[r2SCAN] RhSi (rhodium silicide) (Pnma), copper impurity atoms dissolved, element-rich limits at μi = μi(pure element) or where a vacancy formation energy reaches zero, other compounds neglected (remark: this method missed its lab check): equilibrium Ea for Si-vacancy-assisted diffusion from the ground-state site, Rh-rich = 1.70 eV, equilibrium activation energy for diffusion by the Si vacancy mechanism, relative to its most stable site (Si-rich limit) = 5.93 eV
[HSE06] rhombohedral bismuth telluride (R-3m), Te-site Sn (SnTe), at the 6c position surrounded by 3 Bi and 2 Te atoms at 3.36 Å on average, taking μ from the elemental phases (remark: not checked against measurements): E_form (EF at midgap) = 1.40 eV, stable charge state q at midgap EF = 0.00 e, formation energy at the VBM for charge state 0 = 1.40 eV, formation energy at the VBM for charge state -1 = 1.89 eV
[rev-vdW-DF2] bare GaN(10-10), ordered monolayer of the phosphonic acid C10H6F17O3P (R-PO(OH)2 → RPO3H* + H*, R = 1H,1H,2H,2H-perfluorodecyl, H* on a surface anion), 2.03 molecules per nm², 1 per cell (remark: this kind of calculation missed its lab check; such tilts were far too large; protons moved, so the layer isn't quite the equation's product): tilt angle of the tails relative to the surface normal = 63 deg
[HSE06] ordered Hf0.5Zr0.5O2 (Pc), Sr–vacancy complex (SrHf–VO), polar orthorhombic phase, Hf and Zr in alternate (001) planes, charge +1, spin 1/2, on the O site with 2 Hf and 1 Zr at a mean 2.11 Å, about C1 symmetry, nucleus: Zr with 7 O at 2.06 to 2.29 Å, 2.09 Å from the atom with the most spin (remark: this charge is never the stable one; the isotropic part lacks core polarization): axial hyperfine parameter b of ⁹¹Zr (defined by A∥ = a + 2b) = 0.52 MHz
[ωB97M-V/C-PCM//B3LYP-D4] H3O⁺-driven hydrolytic Si–C bond breaking in aqueous solution for Si(OH)3–CF3, a cluster model of an unexposed or plasma-treated low-k film, plus 3 explicit H2O, etchant conc. 1 M, proceeding associatively (remark: this method missed its lab check; the change with temperature is unreliable; probably too high, as the hydronium must stay beside the bond): common logarithm of the transition-state theory (TST) rate per bond per second in 1 molar etchant at 80 °C = -14.0, common logarithm of the transition-state theory (TST) rate per bond per second in 1 molar etchant at 160 °C = -11.2
[r²SCAN ΔSCF on r²SCAN+rVV10 geometries] fluorinated ZnO(10-10) surface of wurtzite, 11.9 F per nm², Zr atom (in Cl3Zr; bonded to 3 Cl, and to 2 F and O of the surface) of reacted ZrCl4 (split into Cl3F2Zr (with F2 from the slab, on O and Zn) and Cl (on Zn)), adsorbate coverage of 0.75 per nm² (remark: not checked against measurements; the surface is metastable, as it has a lower form; other products may be lower; less sure, as electrons probably drifted into a level that the hole pulls down; less sure for a transition metal in a compound): Zr 3d5/2 chemical shift referenced to the zirconium atom bonded to 4 Cl in the free ZrCl4 molecule = 0.13 eV, screening contribution to the Zr 3d5/2 binding energy shift with respect to Zr bound to 4 Cl atoms in gaseous ZrCl4 = -0.98 eV
[harmonic transition-state theory on optB88-vdW//rev-vdW-DF2] decomposition of AlH(CH3)2* to AlH(CH3)* + CH3* on CH3-covered Al/Ir-terminated IrAl(110) at 7.8 CH3/nm², periodic surface cell of 1.02 square nanometres (remark: the same calculation in rev-vdW-DF2 missed its lab check on clean surfaces' barriers; the surface itself rearranges; the layer rearranges into a higher form than its reference, and a lower one may exist; the saddle has no imaginary mode on a rigid slab): log10 of the site-normalized backward rate constant in s⁻¹ at unit coverages, 300 °C = 3.6
[transition-state theory on HSE06-D3(BJ)//r²SCAN+rVV10] β-Si3N4(0001) with 6.0 NH2 and 6.0 NH per nm², reaction Ta-N-H* + TaCl5 → Ta-N-TaCl4* + HCl (next cycle's ligand exchange; following N-H* + TaCl5 → N-TaCl4* + HCl and then N-TaCl4* + NH3 → N-TaCl3(NH2)* + HCl and then N-TaCl3(NH2)* + NH3 → N-TaCl2(NH2)2* + HCl and then N-TaCl2(NH2)2* + NH3 → N-TaCl(NH2)3* + HCl and then N-TaCl(NH2)3* + NH3 → N-Ta(NH2)4* + HCl; the grafted Ta is bonded to one NH of the surface), 1.50 nm² cell (remark: r2SCAN+rVV10 missed its lab check on barriers; a lower path may exist; the products lie above the transition state; the saddle may be that of another motion): lg(k/s⁻¹) for passage over the barrier from the adsorbed state at 100 °C = 6.4, lg(k/s⁻¹) for passage over the barrier from the adsorbed state at 200 °C = 7.9, lg(k/s⁻¹) for passage over the barrier from the adsorbed state at 300 °C = 8.9, lg(k/s⁻¹) for passage over the barrier from the adsorbed state at 400 °C = 9.6
[r²SCAN molecular dynamics] SiO2 (silica), recoil event initiated on the silicon sublattice, alpha-quartz phase, 4 bonds to oxygen, simulation cell of 180 atoms at 0 K, initial velocity roughly 3° from [0001] and 42° from head-on to a bonded neighbour, O atom 4.3 Å forward along that line and 0.9 Å off it (remark: this method missed its lab check in oxides; a lower window of damage may have been missed; from the kinematics of one head-on collision with a free atom): minimum incident H ion energy to transfer the threshold displacement energy (any surviving defect) = 335 eV, minimum incident He ion energy to transfer the threshold displacement energy (any surviving defect) = 103 eV, minimum incident B ion energy to transfer the threshold displacement energy (any surviving defect) = 55.8 eV, minimum incident F ion energy to transfer the threshold displacement energy (any surviving defect) = 46.5 eV, minimum incident Ar ion energy to transfer the threshold displacement energy (any surviving defect) = 46.2 eV, minimum incident As ion energy to transfer the threshold displacement energy (any surviving defect) = 56.5 eV
[HISS] 4H-silicon carbide, Mg–C complex (Mg_Si–C_i), at the k site of the Si sublattice, magnetization 0 μB (charge state +2) and 1 μB (charge state +1), metastable geometry in charge state +2 (remark: it has rearranged away from the named sites; the same atoms are lower as another defect; this method missed its lab check): (2+/1+) defect level above the top of the valence band = 0.50 eV, (2+/1+) defect level below the bottom of the conduction band = 3.18 eV
[PBEsol ΔSCF on r²SCAN+rVV10 geometries] bare h-La2O3(0001), surface O atom (bonded to O and 3 La; 2.3 Å below the adsorbate-free surface's top heavy atom; one of 2 alike) beside reacted H2O2 (split into 2 × OH (on La)), adsorbate coverage of 0.83 per nm² (remark: its lab check passed, but had no case like this; the substrate's O line converged slowly; other products may be lower; a little less sure, as it converged slowly): O 1s relative binding energy (substrate line set to zero) = 2.86 eV
[optB88-vdW//rev-vdW-DF2] SiH2Cl adsorbed on F-precovered (17.7 nm⁻²) Si-terminated Mo3Si(110), periodic surface cell of 1.35 square nanometres (remark: the same calculation in rev-vdW-DF2 missed its lab check on clean surfaces; the surface itself rearranges): formation energy E_f with respect to gaseous SiH4, HCl and H2 = 0.38 eV, change in adsorption energy relative to the clean surface (positive = weaker binding) = 2.31 eV
[r2SCAN] amorphous indium-gallium oxide (1:5 In:Ga), O atom (bonded to 3 Ga; 3.96 Å from the defect) at an O vacancy holding one H (charge -1; as H on metal; the missing O was bonded to 1 In and 2 Ga; nearest metals Ga at 1.7 Å, In at 1.8 Å, Ga at 2.2 Å, Ga at 3.2 Å and Ga at 3.3 Å) (remark: such values missed their lab check; a learned potential made the glass; metals trap two of the electrons, and in HSE06 such forms are almost never as stable as charge +1): oxygen-17 quadrupolar coupling C_Q = 5.38 MHz, EFG asymmetry parameter η = 0.49
[r2SCAN] amorphous indium-zinc oxide (1:3 In:Zn), Zn atom (bonded to 4 O; 3.14 Å from the defect) at an O vacancy with one H 3.4 Å away (charge -1; as H on metal; the missing O was bonded to 4 Zn; the metals nearest to the vacant site are In at 1.8 Å, Zn at 1.9 Å, Zn at 1.9 Å, Zn at 2.7 Å and Zn at 3.1 Å) (remark: not checked against measurements; a learned potential made the glass; it may ionize in a larger cell; metals trap two of the electrons, and in HSE06 such forms are almost never as stable as charge +1; without the cell's charged background, about 0.2 eV higher per unit of positive charge; with the core hole its sign may differ): initial-state zinc 1s core-electron binding energy minus its mean value in the film without defects = -0.28 eV, initial-state Zn 1s core-level binding energy shift relative to the same atom in the defect-free structure = 0.19 eV
[optB88-vdW on rev-vdW-DF2 geometries] bare m-ZrO2(-111) surface, ordered monolayer of the phosphonic acid C6H6F9O3P (R-PO(OH)2 → RPO3H* + H*, R = 1H,1H,2H,2H-perfluorohexyl, H* on a surface anion), molecular coverage 3.38 nm⁻², 3 per periodic cell (remark: this kind of calculation missed its lab check; such changes were mostly too negative): work function shift ΔΦ on coating (vacuum-level step, excluding band bending) = 0.49 eV
[transition-state theory with Eckart tunneling on ωB97M-V//ωB97X-D3(BJ)] gas-phase abstraction W((CH3)3CN)2(N(CH3)2)2 + H → W((CH3)3CN)2(CH3NCH2)(N(CH3)2) + H2 (remark: not checked against measurements): decadic logarithm of the fraction of reactive collisions in the infinite-pressure limit at 100 °C = -3.9, decadic logarithm of the fraction of reactive collisions in the infinite-pressure limit at 200 °C = -3.5, decadic logarithm of the fraction of reactive collisions in the infinite-pressure limit at 300 °C = -3.3, decadic logarithm of the fraction of reactive collisions in the infinite-pressure limit at 400 °C = -3.0
[r2SCAN] α-beryllium oxide, interstitial Pd (Pd_i): distance between Pd and its nearest neighbor Be in the -4 charge state = 1.96 Å
[r²SCAN+rVV10] 5-atom Sb cluster on the bare MgO(100) surface, most favorable stacked or standing-up configuration: smallest Sb-Sb separation within the cluster = 2.84 Å, nearest-neighbor distance to a surface O atom = 2.99 Å, cluster net charge from Bader analysis = -0.09 e, net spin magnetization of the cluster by Hirshfeld partitioning = 0.9 μ_B, cluster adhesion energy referenced to the unrelaxed gas-phase cluster in its supported shape (positive means bound) = 0.92 eV
[harmonic transition-state theory on rev-vdW-DF2] reaction Ni(CH2CHCH2)(Cp)* → Ni(CH2CHCH2)* + (Cp)* on Ni-terminated δ-Ni2Si(100) (axes b < a < c) precovered with 5.7 CH3 per nm², periodic surface cell of 1.05 square nanometres (remark: this method missed its lab check on clean surfaces' barriers; the layer rearranges into a higher form than its reference, and a lower one may exist; any barrier to entering the layer is left out; no saddle, and the path may rise further; may be too fast, as any rise to the separated fragments isn't counted): log10 of the reactive uptake coefficient at 300 °C, excluding site blocking by the layer = -6.1
[HSE06] O-vacancy–2H complex near the interface of an Al2O3 overlayer on GaN(0001), amorphous Al2O3 on GaN(0001) (Ga face), interface no. 1, 2.7 Å from the interface into the Al2O3 (remark: one site in one model; a metastable level; the passivant doesn't stay bonded at the defect; the defect moves or rebonds away from this site; this method missed its lab check): E(+3/+2) − EV, with EV of GaN = 0.17 eV
[ωB97X-D3(BJ)] protonolysis reaction RuCl4(g) + H2O2(g) → Ru(OOH)Cl3(g) + HCl(g) (remark: a ground state's spin is unsure): first reactant's reacting Ru–Cl bond length = 2.16 Å, Mayer bond order in reactant 1 of the Ru–Cl bond involved in the reaction = 1.10, Hirshfeld charge of Ru in the first reactant = 0.51 e
[HISS] interstitial O near the interfaces of HfO2 over SiO2 on Si(001), 0.6 Å into the Si from interface 1, the upper (001) face of Si against SiO2, bonded to 2 Si at charge 0, bonded to 2 Si at charge -2, Fermi level at the VBM of Si, against O2 molecules (remark: one site in one model; its rebonding leaves an atom further out short of a bond; not converged with the cell's size; its depth differs with its charge; not checked against measurements): defect formation energy in charge state -1 = -0.70 eV
[r2SCAN] interstitial H near the interface of Al2O3 on cation-terminated In0.5Ga0.5As(001), 5.1 Å into the amorphous Al2O3 from interface 1, the upper cation-terminated (001) face of In0.5Ga0.5As against Al2O3, bonded to 1 O at charge +1, bonded to 2 Al at charge -1 (remark: one site in one model; one charge is only metastable; includes a wider rearrangement of the stack; the same calculation in HSE06 missed its lab check): E(+1/-1) − EV, with EV of In0.5Ga0.5As = 1.90 eV
[rev-vdW-DF2] adsorbed CH2OH on Ru(0001) (cyclopentadienyl precoverage 1.3 nm⁻²), periodic surface cell of 1.59 square nanometres: Bader charge on the adsorbate (net) = -0.31 e, adsorption-induced work function change = -0.18 eV, largest harmonic frequency of the adsorbed species = 3452 1/cm
[RPBE//rev-vdW-DF2] splitting of surface-bound CH3CH2I into surface-bound CH3CHI and one H adatom on Mo(110) with C6H5C2H5 preadsorbed at an areal density of 1.7 nm⁻², 1.75 nm² cell, PhEt: ethylbenzene (remark: an adsorbed state may be short-lived; the barrier may be far too high, as the path may not begin at the reactant's lowest pose; the layer rearranges into a higher form than its reference, and a lower one may exist; the search may have missed a lower arrangement of the layer; the path may rise further; only an estimate, as no saddle converged; further bonds break past the saddle; the top lies below the separated reactants or products): reverse activation energy relative to the separately adsorbed products = -1.21 eV
[HSE06 ΔSCF on r²SCAN geometries] amorphous In-Ga-Zn oxide (In:Ga:Zn = 2:1:2), O atom (neighbours Zn at 1.92 Å (which has 4 O), Zn at 2.00 Å (4 O), In at 2.05 Å (6 O)), defect-free, quenched sample 7 (remark: not checked against measurements; a learned potential made the glass): O 1s core-level binding energy shift relative to the O average in the defect-free film = -0.68 eV
[HSE06-D3(BJ)//r²SCAN+rVV10] Si(111), with one H on each top Si atom, etch step Cl2(g) → Cl (on a further Si) + Cl (on a further Si), with the surface's Si-Si and Si-Si parted, and Si-H formed (the first reaction of Cl2 near the Ge-Si back bond of (*Si)GeCl3), 1.15 nm² cell (remark: r2SCAN+rVV10 missed its lab check on barriers; another bond may react more easily; its electronic state is in doubt): activation barrier relative to the adsorbed state = 0.95 eV, transition-state energy relative to the separated reactants = 0.66 eV, activation energy of the reverse reaction = 1.46 eV, overall barrier height, max(Ej − Ei) for state j after state i = 0.95 eV
[r²SCAN+rVV10] octafluorocyclobutane adsorbed on Ge(100)-(2×1), with one OH and one H on each dimer, and every OH on the same side of the row, associative (non-dissociative) adsorption at 0.78 nm⁻²: surface distortion energy = 0.05 eV, adsorbate distortion energy = 0.03 eV, interaction energy between the deformed adsorbate and the deformed surface = -0.54 eV, non-local dispersion part of the adsorption energy = -0.31 eV
[ωB97M-V/SMD//B3LYP-D4] aqueous-phase scission of the germanium–silicon bond in Ge(OH)F2-SiH3 (a molecular model for SiGe) by the F⁻ ion, plus 3 explicit H2O, etchant conc. 1 M, proceeding associatively (remark: this method missed its lab check): electronic energy of the reactant complex relative to the isolated reactants = -56.0 kJ mol⁻¹, ΔE_elec of the intermediate (adduct) vs. separated reactants = -80.2 kJ mol⁻¹, electronic energy of the second transition state relative to the separated reactants (Ge-O forms, Ge-Si breaks and H transfer) = 82.0 kJ/mol, relative electronic energy of the product complex (separated reactants set to zero) = -98.6 kJ mol⁻¹
[HSE06 on r²SCAN geometries] amorphous gallium-zinc oxide (5:1 Ga:Zn), Ga atom (bonded to 4 O; to 5 O without the defect; 2.47 Å from the defect) at interstitial H (charge +1; as a hydroxyl; nearest metals Ga at 2.3 Å, Ga at 2.4 Å, Ga at 2.5 Å, Ga at 2.6 Å and Ga at 3.4 Å) (remark: such values missed their lab check; a learned potential made the glass; includes a lasting rearrangement of the glass): ⁷¹Ga quadrupole coupling constant (C_Q) = -17.5 MHz
[BEEF-vdW on rev-vdW-DF2 geometries] clean β-Mo2N (001) surface, ordered monolayer of the thiol C18H38S (R-SH → RS* + ½ H2, R = octadecyl), molecular coverage 3.69 nm⁻², 2 per periodic cell (remark: not checked against measurements; r2SCAN+rVV10's magnetism here may be an artefact): WF of the uncoated surface = 4.06 eV
[binary-encounter-Bethe (BEB) theory on G0W0 levels//ωB97X-D3(BJ)] gaseous CHFClI, name: chlorofluoroiodomethane (remark: not checked against measurements): electron-impact total ionization cross section (TICS) at 100 eV = 11.1 Å², electron-impact total ionization cross section (TICS) at 200 eV = 8.73 Å², electron-impact total ionization cross section (TICS) at 500 eV = 5.10 Å², electron-impact total ionization cross section (TICS) at 1000 eV = 3.09 Å²